compound; space group; observed; method; result
cubic CoAs2 (cobalt diarsenide); Pa-3, cubic; CoAs2 (safflorite): density 7.2 g/cm³; r²SCAN; "D_calc 7.42 g/cm^3; formation energy with respect to competing phases 213 meV per atom; cohesive energy (E_coh) 3.55 eV atom⁻¹; total DOS at the Fermi energy 1.02 per eV per atom"
monoclinic PdCu2Sb2; C2/m, monoclinic; -; r2SCAN+rVV10; "D_calc 8.51 g/cm^3; formation energy with respect to competing phases 34 meV per atom"
trigonal CuFeO2 (cuprous ferrite); P3m1, trigonal; CuFeO2 (delafossite, R-3m): density 5.41 g/cm³ (natural mineral); r2SCAN+U; "D_calc 5.25 g/cm^3; formation energy with respect to competing phases 233 meV per atom"
rhombohedral Sc2Mn3Ni; R-3m, rhombohedral; -; r²SCAN; "D_calc 5.43 g/cm^3; formation energy with respect to competing phases 20 meV per atom; cohesive energy (E_coh) 3.96 eV atom⁻¹; total DOS at the Fermi energy 0.89 per eV per atom"
monoclinic CuMgMo2N3; Pm, monoclinic; -; r²SCAN; "D_calc 7.47 g/cm^3; formation energy with respect to competing phases 47 meV per atom; cohesive energy (E_coh) 5.18 eV atom⁻¹; total DOS at the Fermi energy 0.13 per eV per atom"
triclinic NbBi2Sb; P-1, triclinic; -; r2SCAN+rVV10; "D_calc 9.16 g/cm^3; formation energy with respect to competing phases 88 meV per atom; cohesive energy (E_coh) 3.76 eV atom⁻¹; total DOS at the Fermi energy 0.43 per eV per atom"
cubic Li6Mn4TeF12; I-43m, cubic; -; r2SCAN+U; "D_calc 2.88 g/cm^3; formation energy with respect to competing phases 75 meV per atom"
hexagonal Zr3Mn3GaSn4; P6_3/mmc, hexagonal; -; r²SCAN; "D_calc 7.62 g/cm^3; formation energy with respect to competing phases -34 meV per atom; cohesive energy (E_coh) 4.31 eV atom⁻¹; total DOS at the Fermi energy 0.42 per eV per atom"
FeInHf2O6; P6/mmm; -; r2SCAN+U; "D_calc 6.14 g/cm^3; formation energy with respect to competing phases 388 meV per atom; total DOS at the Fermi energy 0.06 per eV per atom"
orthorhombic IrSb2O5; Pbcn, orthorhombic; -; r2SCAN+rVV10; "D_calc 7.57 g/cm^3; formation energy with respect to competing phases 295 meV per atom; cohesive energy (E_coh) 4.50 eV atom⁻¹; total DOS at the Fermi energy 0.36 per eV per atom"
orthorhombic SiTe (silicon monotelluride); Cmc2_1, orthorhombic; -; r2SCAN+rVV10; "D_calc 4.51 g/cm^3; formation energy with respect to competing phases 58 meV per atom; cohesive energy (E_coh) 3.68 eV atom⁻¹"
orthorhombic Na2Mg3Pb2; Ibam, orthorhombic; -; r²SCAN; "D_calc 4.83 g/cm^3; cohesive energy (E_coh) 2.03 eV atom⁻¹; total DOS at the Fermi energy 0.191 per eV per atom"